We ran DLPNO-CCSD(T)/CBS//B3LYP-D4 plus ωB97M-V/SMD solvation on Si–N bond cleavage by HF together with H3O⁺ in the silicon nitride cluster model Si(NH2)3-NH2 in aqueous solution (associative mechanism, 3 additional explicit waters, preformed etchant complex at 1 mol/L) (remark: this method missed its lab check) and found that its Int3 adduct free energy vs. free reactants (25 °C) is -118.4 kJ/mol, its Gibbs free energy of the fourth intermediate (adduct) relative to the separated reactants at 25 °C is -111.5 kJ/mol, its ΔG(TS4) vs. separated reactants (Si-F formation, 25 °C) is -88.1 kJ/mol, its Gibbs energy change from the separated reactants to the fifth intermediate (adduct) at 25 °C is -166.3 kJ/mol, its ΔG(isolated reactants → adduct IM6) at 25 °C is -168.0 kJ/mol and its Gibbs free energy at 25 °C of the fifth transition structure (breaking Si–N bond) referenced to the infinitely separated reactants is -139.7 kJ/mol.
We ran PBE0-D3(BJ)/SMD//B3LYP-D4 on the aqueous cleavage of the Si-O bond of SiF3-OB(OH)3⁻ (a cluster model of borosilicate glass) by acid hydrolysis with H3O⁺ (3 added explicit waters, c(etchant) = 1 mol/L, along the associative path) (remark: this method missed its lab check) and found that its Int3 adduct free energy vs. free reactants (25 °C) is 1.5 kJ/mol, its ΔG(isolated reactants → Si–O cleavage TS4) at 25 °C is 12.9 kJ/mol and its ΔG of the product complex vs. separated reactants (25 °C) is -0.7 kJ/mol.
When the aqueous-phase reaction of HF with the cyclic silicon nitride cluster SiF2NH(SiH2NH)2 that breaks the Si–N bond of SiF2-NH (3 added explicit waters, c(etchant) = 1 mol/L, along the associative path) is calculated with LC-ωPBE-D3(BJ)/SMD//B3LYP-D4 (remark: this method missed its lab check), the Int3 adduct free energy vs. free reactants (25 °C) is -6.1 kJ/mol, the ΔG(isolated reactants → Si–N cleavage TS4) at 25 °C is 8.0 kJ/mol and the ΔG of the product complex vs. separated reactants (25 °C) is -59.7 kJ/mol.
We ran ωB97M-V/SMD//B3LYP-D4 on the acid attack by aqueous H3O⁺ that hydrolyzes the Si-O bond of the Si oxynitride model cluster Si(NH2)3-OSiH3 (3 added explicit waters, c(etchant) = 1 mol/L, along the associative path) (remark: this method missed its lab check) and found that its Int3 adduct free energy vs. free reactants (25 °C) is -110.6 kJ/mol, its G_rel of the 4th TS (2 hydrogen transfers, 25 °C, zero at separated reactants) is -9.3 kJ/mol, its Gibbs free energy of the fourth intermediate (adduct) relative to the separated reactants at 25 °C is -10.9 kJ/mol, its Gibbs free energy at 25 °C of the fifth transition structure (breaking Si–O bond) referenced to the infinitely separated reactants is -7.1 kJ/mol and its ΔG of the product complex vs. separated reactants (25 °C) is -70.5 kJ/mol.
When the aqueous cleavage of the Ge-O bond of GeCl3-OGeH3 (a cluster model of GeO2) by OH⁻ (3 further explicit waters, etchant at 1 mol/L, associative path) is calculated with PBE0-D3(BJ)/SMD//B3LYP-D4 (remark: this method missed its lab check), the Int3 adduct free energy vs. free reactants (25 °C) is -36.8 kJ/mol, the ΔG(isolated reactants → Ge–O cleavage TS4) at 25 °C is -25.5 kJ/mol and the ΔG of the product complex vs. separated reactants (25 °C) is -52.0 kJ/mol.
When Si–N bond cleavage by HF together with H3O⁺ in the silicon nitride cluster model Si(NH2)F2-N(SiH3)2 in aqueous solution (associative mechanism, 3 additional explicit waters, preformed etchant complex at 1 mol/L) is calculated with r²SCAN-D4/SMD//B3LYP-D4 (remark: this method missed its lab check), the Int3 adduct free energy vs. free reactants (25 °C) is -81.0 kJ/mol, the ΔG(TS4) vs. separated reactants (H transfer, 25 °C) is -66.5 kJ/mol, the Gibbs free energy of the fourth intermediate (adduct) relative to the separated reactants at 25 °C is -75.4 kJ/mol, the Gibbs free energy at 25 °C of the fifth transition structure (breaking Si–N bond) referenced to the infinitely separated reactants is -50.9 kJ/mol and the ΔG of the product complex vs. separated reactants (25 °C) is -77.2 kJ/mol.
We ran PBE0-D3(BJ)/SMD//B3LYP-D4 on the scission of the Si-N bond of Si(NH2)2F-NHSiH3 (a Si3N4 model cluster) by HF2⁻ in aqueous solution (4 added explicit waters, c(etchant) = 1 mol/L, along the associative path) (remark: this method missed its lab check) and found that its Int3 adduct free energy vs. free reactants (25 °C) is -6.7 kJ/mol, its ΔG(TS4) vs. separated reactants (H transfer, 25 °C) is 2.6 kJ/mol, its Gibbs free energy of the fourth intermediate (adduct) relative to the separated reactants at 25 °C is -0.5 kJ/mol, its Gibbs energy of the hydrogen-transfer transition state TS5 referenced to infinitely separated reactants at 25 °C is 19.6 kJ/mol, its Gibbs energy change from the separated reactants to the fifth intermediate (adduct) at 25 °C is 18.6 kJ/mol and its Gibbs free energy of TS6 (Si-N bond cleavage) relative to the separated reactants at 25 °C is 21.7 kJ/mol.
We ran ωB97M-V/C-PCM//B3LYP-D4 on the aqueous cleavage of the Al-O bond of Al(OH)2(H2O)-OSi(OH)3 (a cluster model of a silicate of Al) by oxalic acid (explicit solvation by 3 further H2O, 1 mol dm⁻³ etchant, mechanism in which the metal first coordinates the new ligand) (remark: this method missed its lab check; includes the metal's uptake of water; the metal may hold too few waters; forms with a further bridge, which can be much lower, were left out) and found that its ΔG of INT3 vs. separated reactants (bond intact, new ligand other than H2O on the metal, 25 °C) is -59.7 kJ/mol, its ΔG(isolated reactants → Al–O cleavage TS4) at 25 °C is -32.3 kJ/mol and its ΔG of the product complex vs. separated reactants (25 °C) is -36.7 kJ/mol.
When the aqueous cleavage of the Hf-O bond of Hf(OH)3-OAl(OH)2(H2O) (a cluster model of doped or mixed HfO2) by H2O2 (keeping its O-O bond) (explicit solvation by 3 further H2O, 1 mol dm⁻³ etchant, mechanism in which the metal first coordinates the new ligand) is calculated with PBE0-D3(BJ)/SMD//B3LYP-D4 (remark: this method missed its lab check; includes the metal's uptake of water; the metal may hold too few waters; forms with a further bridge, which can be much lower, were left out), the ΔG of INT3 vs. separated reactants (bond intact, new ligand other than H2O on the metal, 25 °C) is -77.3 kJ/mol, the ΔG(isolated reactants → Hf–O cleavage TS4) at 25 °C is -37.6 kJ/mol and the ΔG of the product complex vs. separated reactants (25 °C) is -47.9 kJ/mol.
We ran PBE0-D3(BJ)/SMD//B3LYP-D4 on the aqueous cleavage of the Si-H bond of Si(SiH3)(NH2)(OH)-H (a cluster model of silicon with nitrogen) by F⁻ (3 added explicit waters, c(etchant) = 1 mol/L, along the associative path) (remark: this method missed its lab check) and found that its Int3 adduct free energy vs. free reactants (25 °C) is 25.9 kJ/mol, its ΔG(isolated reactants → Si–H cleavage TS4) at 25 °C is 65.9 kJ/mol, its Gibbs energy of the fourth intermediate relative to the separated reactants (with the bond broken and a new group on the center, 25 °C) is 30.9 kJ/mol, its Gibbs energy of the hydrogen-transfer transition state TS5 referenced to infinitely separated reactants at 25 °C is 34.4 kJ/mol and its ΔG of the product complex vs. separated reactants (25 °C) is -52.5 kJ/mol.
We ran ωB97M-V/C-PCM//B3LYP-D4 on aqueous-phase Sn–O bond breaking by the HF2⁻ anion in tin silicate modeled by the Sn(OH)3-OSi(OH)3 cluster (explicit solvation by 3 further H2O, 1 mol dm⁻³ etchant, mechanism in which the metal first coordinates the new ligand) (remark: this method missed its lab check; includes the metal's uptake of water; the metal may hold too few waters; forms with a further bridge, which can be much lower, were left out) and found that its ΔG of INT3 vs. separated reactants (bond intact, new ligand other than H2O on the metal, 25 °C) is -96.9 kJ/mol, its ΔG(isolated reactants → Sn–O cleavage TS4) at 25 °C is -62.0 kJ/mol and its ΔG of the product complex vs. separated reactants (25 °C) is -102.3 kJ/mol.
We ran LC-ωPBE-D3(BJ)/SMD//B3LYP-D4 on the scission of the Si-N bond of Si(OH)3-NHSiF3 (a Si3N4 model cluster) by HF2⁻ in aqueous solution (3 added explicit waters, c(etchant) = 1 mol/L, along the associative path) (remark: this method missed its lab check) and found that its Int3 adduct free energy vs. free reactants (25 °C) is 22.2 kJ/mol, its ΔG(isolated reactants → Si–N cleavage TS4) at 25 °C is 25.4 kJ/mol and its ΔG of the product complex vs. separated reactants (25 °C) is -11.1 kJ/mol.
We ran ωB97M-V/C-PCM//B3LYP-D4 on the aqueous cleavage of the Ge-O bond of Ge(OH)F2-OGe(OH)3 (a cluster model of GeO2) by HF2⁻ (3 further explicit waters, etchant at 1 mol/L, associative path) (remark: this method missed its lab check) and found that its Int3 adduct free energy vs. free reactants (25 °C) is -58.7 kJ/mol, its ΔG(isolated reactants → Ge–O cleavage TS4) at 25 °C is -37.7 kJ/mol and its ΔG of the product complex vs. separated reactants (25 °C) is -62.9 kJ/mol.
When the aqueous cleavage of the Hf-O bond of Hf(OH)3-OZr(OH)3 (a cluster model of doped or mixed HfO2) by HF2⁻ (explicit solvation by 3 further H2O, 1 mol dm⁻³ etchant, mechanism in which the metal first coordinates the new ligand) is calculated with LC-ωPBE-D3(BJ)/SMD//B3LYP-D4 (remark: this method missed its lab check; includes the metal's uptake of water; the metal may hold too few waters; forms with a further bridge, which can be much lower, were left out), the ΔG of INT3 vs. separated reactants (bond intact, new ligand other than H2O on the metal, 25 °C) is -130.5 kJ/mol, the ΔG(isolated reactants → Hf–O cleavage TS4) at 25 °C is -77.7 kJ/mol and the ΔG of the product complex vs. separated reactants (25 °C) is -116.4 kJ/mol.
When the scission of the Si-N bond of Si(NH2)2F-NHSiH3 (a Si3N4 model cluster) by NH2O⁻ in aqueous solution (3 added explicit waters, c(etchant) = 1 mol/L, along the associative path) is calculated with ωB97M-V/C-PCM//B3LYP-D4 (remark: this method missed its lab check), the Int3 adduct free energy vs. free reactants (25 °C) is 0.0 kJ/mol, the ΔG(TS4) vs. separated reactants (H transfer, 25 °C) is 33.1 kJ/mol, the Gibbs free energy of the fourth intermediate (adduct) relative to the separated reactants at 25 °C is 33.7 kJ/mol and the ΔG of the product complex vs. separated reactants (25 °C) is -41.4 kJ/mol.
We ran ωB97M-V/SMD//B3LYP-D4 on Zr–O bond cleavage in ZrF3-OZr(OH)3 (a cluster model of ZrO2) by H3PO4 in aqueous solution (explicit solvation by 3 further H2O, 1 mol dm⁻³ etchant, mechanism in which the metal first coordinates the new ligand) (remark: this method missed its lab check; includes the metal's uptake of water; the metal may hold too few waters; forms with a further bridge, which can be much lower, were left out) and found that its ΔG of INT3 vs. separated reactants (bond intact, new ligand other than H2O on the metal, 25 °C) is -145.6 kJ/mol, its ΔG(isolated reactants → Zr–O cleavage TS4) at 25 °C is -82.6 kJ/mol and its ΔG of the product complex vs. separated reactants (25 °C) is -89.0 kJ/mol.
When the aqueous cleavage of the Si-N bond of Si(NH2)3-N(SiH3)2 (a cluster model of silicon nitride) by water (helped by NH4⁺) (3 added explicit waters, c(etchant) = 1 mol/L, along the associative path) is calculated with PBE0-D3(BJ)/SMD//B3LYP-D4 (remark: this method missed its lab check), the Int3 adduct free energy vs. free reactants (25 °C) is 10.8 kJ/mol, the G_rel of the 4th TS (2 hydrogen transfers, 25 °C, zero at separated reactants) is 13.3 kJ/mol, the Gibbs free energy of the fourth intermediate (adduct) relative to the separated reactants at 25 °C is -51.0 kJ/mol, the Gibbs energy change from the separated reactants to the fifth intermediate (adduct) at 25 °C is 21.3 kJ/mol, the Gibbs energy of the sixth transition state relative to the separated reactants (H transfer, 25 °C) is 24.8 kJ/mol and the ΔG(isolated reactants → adduct IM6) at 25 °C is 18.3 kJ/mol.
We ran PBE0-D3(BJ)/SMD//B3LYP-D4 on aqueous-phase scission of the germanium–silicon bond in Ge(SiH3)F2-SiH3 (a molecular model for SiGe) by the F⁻ ion (3 added explicit waters, c(etchant) = 1 mol/L, along the associative path) (remark: this method missed its lab check) and found that its relative free energy ΔG of the bond-cleaved intermediate Int3 bearing a new group on the centre at 25 °C (separated reactants taken as zero) is 129.5 kJ/mol and its ΔG of the product complex vs. separated reactants (25 °C) is -8.6 kJ/mol.
We ran r²SCAN-D4/SMD//B3LYP-D4 on the aqueous cleavage of the Si-Si bond of Si(OSiH3)3-SiH3 (a cluster model of silicon under its native oxide) by water (3 additional explicit water molecules, pure water, associative mechanism) (remark: this method missed its lab check) and found that its relative free energy ΔG of the bond-cleaved intermediate Int3 bearing a new group on the centre at 25 °C (separated reactants taken as zero) is 71.5 kJ/mol and its ΔG of the product complex vs. separated reactants (25 °C) is -91.9 kJ/mol.
We ran PBE0-D3(BJ)/SMD//B3LYP-D4 on aqueous-phase acidic hydrolysis of the silicon–nitrogen bond by H3O⁺ in silicon nitride modeled as the Si(NH2)2(OH)-NHSiH3 cluster (3 added explicit waters, c(etchant) = 1 mol/L, along the associative path) (remark: this method missed its lab check) and found that its Int3 adduct free energy vs. free reactants (25 °C) is -23.7 kJ/mol, its G_rel of the 4th TS (2 hydrogen transfers, 25 °C, zero at separated reactants) is -13.5 kJ/mol, its Gibbs free energy of the fourth intermediate (adduct) relative to the separated reactants at 25 °C is -69.6 kJ/mol, its Gibbs free energy at 25 °C of the fifth transition structure (breaking Si–N bond) referenced to the infinitely separated reactants is -45.2 kJ/mol and its ΔG of the product complex vs. separated reactants (25 °C) is -102.0 kJ/mol.
When the Si-N cleavage reaction in the SiN_x wet etch by aqueous HCl (model cluster Si(NH2)2(OH)-NHSiH3) (associative mechanism, 3 additional explicit waters, preformed etchant complex at 1 mol/L) is calculated with ωB97M-V/SMD//B3LYP-D4 (remark: this method missed its lab check), the Int3 adduct free energy vs. free reactants (25 °C) is 3.6 kJ/mol, the Gibbs energy of the fourth transition state relative to the separated reactants (Si-N breaks and Si-Cl breaks, 25 °C) is 13.6 kJ/mol and the ΔG of the product complex vs. separated reactants (25 °C) is -43.8 kJ/mol.
We ran r²SCAN-D4/SMD//B3LYP-D4 on Si–N bond cleavage by HF together with H3O⁺ in the silicon nitride cluster model Si(NH2)3-NHSiH3 in aqueous solution (associative mechanism, 3 additional explicit waters, preformed etchant complex at 1 mol/L) (remark: this method missed its lab check) and found that its Int3 adduct free energy vs. free reactants (25 °C) is -159.7 kJ/mol, its Gibbs free energy of the fourth intermediate (adduct) relative to the separated reactants at 25 °C is -119.9 kJ/mol, its Gibbs energy of the hydrogen-transfer transition state TS5 referenced to infinitely separated reactants at 25 °C is -116.4 kJ/mol, its Gibbs energy change from the separated reactants to the fifth intermediate (adduct) at 25 °C is -120.4 kJ/mol, its Gibbs free energy of TS6 (Si-N bond cleavage) relative to the separated reactants at 25 °C is -103.1 kJ/mol and its ΔG of the product complex vs. separated reactants (25 °C) is -195.9 kJ/mol.
When the aqueous Si(NH2)3-NHCH3 + HF + H3O⁺ reaction (Si–N cleavage, SiCN cluster model) (associative mechanism, 3 additional explicit waters, preformed etchant complex at 1 mol/L) is calculated with PBE0-D3(BJ)/SMD//B3LYP-D4 (remark: this method missed its lab check), the Int3 adduct free energy vs. free reactants (25 °C) is -125.3 kJ/mol, the ΔG(TS4) vs. separated reactants (Si-F formation, 25 °C) is -80.4 kJ/mol, the Gibbs free energy of the fourth intermediate (adduct) relative to the separated reactants at 25 °C is -158.4 kJ/mol, the Gibbs free energy at 25 °C of the fifth transition structure (breaking Si–N bond) referenced to the infinitely separated reactants is -116.7 kJ/mol and the ΔG of the product complex vs. separated reactants (25 °C) is -204.5 kJ/mol.
When the scission of the Si-N bond of Si(NH2)F2-N(SiH3)2 (a Si3N4 model cluster) by HF2⁻ in aqueous solution (3 added explicit waters, c(etchant) = 1 mol/L, along the associative path) is calculated with ωB97M-V/SMD//B3LYP-D4 (remark: this method missed its lab check), the Int3 adduct free energy vs. free reactants (25 °C) is -41.0 kJ/mol, the ΔG(TS4) vs. separated reactants (H transfer, 25 °C) is -17.5 kJ/mol, the Gibbs free energy of the fourth intermediate (adduct) relative to the separated reactants at 25 °C is -46.1 kJ/mol, the relative Gibbs free energy of TS5 (2 H transfers, 25 °C, separated reactants = 0) is -11.5 kJ/mol, the Gibbs energy change from the separated reactants to the fifth intermediate (adduct) at 25 °C is -42.2 kJ/mol and the Gibbs free energy of TS6 (Si-N bond cleavage) relative to the separated reactants at 25 °C is -27.8 kJ/mol.
When the aqueous cleavage of the Si-O bond of SiF3-OH by OH⁻ (3 added explicit waters, c(etchant) = 1 mol/L, along the associative path) is calculated with ωB97M-V/C-PCM//B3LYP-D4 (remark: this method missed its lab check), the Int3 adduct free energy vs. free reactants (25 °C) is -46.1 kJ/mol, the ΔG(isolated reactants → Si–O cleavage TS4) at 25 °C is -46.3 kJ/mol and the ΔG of the product complex vs. separated reactants (25 °C) is -83.1 kJ/mol.
When the Si-N cleavage reaction in the SiN_x wet etch by aqueous HF (model cluster SiF3-N(SiH3)2) (3 added explicit waters, c(etchant) = 1 mol/L, along the associative path) is calculated with ωB97M-V/SMD//B3LYP-D4 (remark: this method missed its lab check), the Int3 adduct free energy vs. free reactants (25 °C) is -34.6 kJ/mol, the ΔG(isolated reactants → Si–N cleavage TS4) at 25 °C is -18.5 kJ/mol and the ΔG of the product complex vs. separated reactants (25 °C) is -39.6 kJ/mol.
When aqueous-phase scission of the silicon–germanium bond in SiF3-GeH3 (a molecular model for SiGe) by the HF2⁻ ion (3 added explicit waters, c(etchant) = 1 mol/L, along the associative path) is calculated with ωB97M-V/C-PCM//B3LYP-D4 (remark: this method missed its lab check), the relative free energy ΔG of the bond-cleaved intermediate Int3 bearing a new group on the centre at 25 °C (separated reactants taken as zero) is -2.6 kJ/mol and the G_rel of the 4th TS (2 hydrogen transfers, 25 °C, zero at separated reactants) is 4.8 kJ/mol.
When Si–N hydrolysis (cluster: Si(NH2)3-N(CH3)SiH3, model for: SiCN, reagent and solvent: water) (3 additional explicit water molecules, pure water, associative mechanism) is calculated with ωB97M-V/C-PCM//B3LYP-D4 (remark: this method missed its lab check), the Int3 adduct free energy vs. free reactants (25 °C) is 72.8 kJ/mol, the ΔG(isolated reactants → Si–N cleavage TS4) at 25 °C is 81.4 kJ/mol and the ΔG of the product complex vs. separated reactants (25 °C) is -32.8 kJ/mol.
We ran ωB97M-V/C-PCM//B3LYP-D4 on the two-HF pathway for Si–N cleavage of the silicon nitride model cluster Si(NH2)2(OH)-NHSiH3 in water (associative mechanism, 3 additional explicit waters, preformed etchant complex at 1 mol/L) (remark: this method missed its lab check) and found that its Int3 adduct free energy vs. free reactants (25 °C) is -97.8 kJ/mol, its Gibbs free energy of the fourth intermediate (adduct) relative to the separated reactants at 25 °C is -55.8 kJ/mol, its Gibbs energy of the hydrogen-transfer transition state TS5 referenced to infinitely separated reactants at 25 °C is -54.8 kJ/mol, its Gibbs energy change from the separated reactants to the fifth intermediate (adduct) at 25 °C is -58.8 kJ/mol, its Gibbs free energy of TS6 (Si-N bond cleavage) relative to the separated reactants at 25 °C is -50.0 kJ/mol and its ΔG of the product complex vs. separated reactants (25 °C) is -125.8 kJ/mol.
When the aqueous cleavage of the Si-N bond of Si(NH2)2-NH in the ring Si(NH2)2NH(SiH2NH)2 (a cluster model of silicon nitride) by HF with H3O⁺ (associative mechanism, 3 additional explicit waters, preformed etchant complex at 1 mol/L) is calculated with LC-ωPBE-D3(BJ)/SMD//B3LYP-D4 (remark: this method missed its lab check), the Int3 adduct free energy vs. free reactants (25 °C) is -88.3 kJ/mol, the G_rel of the 4th TS (2 hydrogen transfers, 25 °C, zero at separated reactants) is -67.2 kJ/mol, the Gibbs free energy of the fourth intermediate (adduct) relative to the separated reactants at 25 °C is -132.7 kJ/mol, the Gibbs free energy at 25 °C of the fifth transition structure (breaking Si–N bond) referenced to the infinitely separated reactants is -105.0 kJ/mol and the ΔG of the product complex vs. separated reactants (25 °C) is -176.6 kJ/mol.
We ran LC-ωPBE-D3(BJ)/SMD//B3LYP-D4 on the Si-N cleavage reaction in the SiN_x wet etch by aqueous H3PO4 (model cluster Si(NH2)3-NHSiH3) (3 added explicit waters, c(etchant) = 1 mol/L, along the associative path) (remark: this method missed its lab check) and found that its Int3 adduct free energy vs. free reactants (25 °C) is -39.9 kJ/mol, its G_rel of the 4th TS (2 hydrogen transfers, 25 °C, zero at separated reactants) is -29.4 kJ/mol, its Gibbs free energy of the fourth intermediate (adduct) relative to the separated reactants at 25 °C is -55.7 kJ/mol, its Gibbs free energy at 25 °C of the fifth transition structure (breaking Si–N bond) referenced to the infinitely separated reactants is -29.4 kJ/mol and its ΔG of the product complex vs. separated reactants (25 °C) is -99.8 kJ/mol.